Calculated properties

crystal, symmetry, system, method, remark, result
TiSc₂O₅, "Cmc2₁, no. 36", "hafnium-for-scandium substitution (site 1 of 2), 1 out of 12", r2SCAN meta-GGA, -, net spin magnetization integrated over the cell 1 Bohr magnetons; largest atomic spin magnetic moment 0.485 Bohr magnetons
wurtzite cadmium sulfide, "P6₃mc, no. 186", "iridium-for-cadmium substitution, 1 out of 18", r2SCAN meta-GGA, -, net spin magnetization integrated over the cell 3 Bohr magnetons; largest atomic spin magnetic moment 1.604 Bohr magnetons
Bi₂MgSrCs₂, "P-4m2, no. 115", "neutral vacant strontium site, simulation box of 24 atoms", DFT (PBEsol), -, net spin magnetization integrated over the cell 2 Bohr magnetons; largest atomic spin magnetic moment 0.223 Bohr magnetons
calcium titanate, "R-3, no. 148", "fluorine-for-oxygen substitution, 1 out of 24", r2SCAN+D3(BJ)-ATM, -, net spin magnetization integrated over the cell 1 Bohr magnetons; largest atomic spin magnetic moment 0.489 Bohr magnetons
IrLaCa₂Sr, "P2/m, no. 10", "iron-for-iridium substitution, 1 out of 6", r2SCAN meta-GGA, doubtful, net spin magnetization integrated over the cell 3.2 Bohr magnetons
BiLaLi₂Se₄, "P2/m, no. 10", "neutral vacant lanthanum site, simulation box of 32 atoms", DFT (PBEsol), -, net spin magnetization integrated over the cell 1.073 Bohr magnetons; largest atomic spin magnetic moment 0.167 Bohr magnetons
CrK₂OF₅, "C2/c, no. 15", "neutral vacant oxygen site, simulation box of 36 atoms", DFT (PBEsol), -, net spin magnetization integrated over the cell 6 Bohr magnetons; largest atomic spin magnetic moment 2.267 Bohr magnetons
σ-nickel pyrophosphate, "P2₁/c, no. 14", "neutral vacant oxygen site (site 1 of 4), simulation box of 44 atoms", DFT (PBEsol), not the ground state, net spin magnetization integrated over the cell 16 Bohr magnetons; largest atomic spin magnetic moment 1.629 Bohr magnetons
beta-InSe, P63/mmc, "Cd substituting for In, 1 in 16", PBEsol+D3(BJ), "doubtful: the moment doesn't fit the electron count, so bands are partly filled on this k-mesh", net spin magnetization integrated over the cell 0.553 Bohr magnetons; largest atomic spin magnetic moment 0.068 Bohr magnetons
SnGeS2Se2, P21/m, "In substituting for Sn, 1 in 4", vdW-DF2, "doubtful: the moment doesn't fit the electron count, so bands are partly filled on this k-mesh", net spin magnetization integrated over the cell 0.778 Bohr magnetons; largest atomic spin magnetic moment 0.211 Bohr magnetons
WMn₃O₆, "R3, no. 146", "iron-for-manganese substitution (site 2 of 3), 1 out of 12", r2SCAN+rVV10, -, net spin magnetization integrated over the cell 19 Bohr magnetons; largest atomic spin magnetic moment 4.241 Bohr magnetons
post-perovskite magnesium metagermanate, -, "gold-for-germanium substitution, 1 out of 6", DFT (PBEsol), "doubtful: the moment doesn't fit the electron count, so bands are partly filled on this k-mesh", net spin magnetization integrated over the cell 0.875 Bohr magnetons; largest atomic spin magnetic moment 0.324 Bohr magnetons